First-principles data

one-shot HSE06 on r2SCAN+rVV10 orbitals and geometries predicts that a freestanding (010)-oriented monoclinic HfO<sub>2</sub> (P21/c) thin film with a thickness of 6 cation layers (each face losing 2 O per 26 Å² and gaining 2 F for every O lost) (remark: not checked against measurements; the k-mesh can miss a band edge) has an E<sub>vac</sub> − E<sub>VBM</sub> averaged over both surfaces of 9.91 eV, an electron affinity E<sub>vac</sub> − E<sub>C</sub> (avg. of both sides) of 3.96 eV and a calculated bandgap (counting any surface states) of 5.95 eV.
r2SCAN+rVV10 predicts that a c-ZrO<sub>2</sub> (111) slab in vacuum (Fm-3m, 2 cation layers) (bare slab, symmetry preserved) (remark: the same calculation in HSE06 missed its lab check; keeps its phase only while its symmetry is held; the k-mesh can miss a band edge) has an average bulk-referenced IP of the two surfaces of 7.02 eV.
r2SCAN+rVV10 predicts that a freestanding Hf<sub>0.5</sub>Zr<sub>0.5</sub>O<sub>2</sub> membrane with (201) faces and 7 cation layers, derived from the antipolar orthorhombic Pbca polymorph (indices defined for lattice constants 10.0, 5.2, 5.1 Å, hafnium and zirconium occupying alternate planes, nothing adsorbed) (remark: the same calculation in HSE06 missed its lab check; the k-mesh can miss a band edge) has an ionisation energy I from bulk E<sub>v</sub> at the face with higher E<sub>vac</sub> of 6.45 eV and an ionisation energy from the bulk band edge (face with the lower vacuum level) of 6.41 eV.